Crystal	Symmetry	System	Theory	Remark	Result
niobium	Im-3m	interstitial fluorine atom at the 1/2⟨111⟩ edge dislocation, b = 1/2⟨111⟩, ξ ∥ ⟨112⟩, (110) glide plane, defect repeated periodically every 8.0 Å along the line	RPBE on PBEsol geometries	the same calculation in r2SCAN missed its lab check in other metals	binding energy to the dislocation (positive = attractive) 0.75 eV
the gas-phase dissociative ionization e⁻ + Rh(OAc)2 → Rh(OAc) + OAc⁺ (rearranged) + 2 e⁻	-	-	ωB97M-V//ωB97X-D3(BJ)	not checked against measurements	0 K thermochemical threshold energy 11.65 eV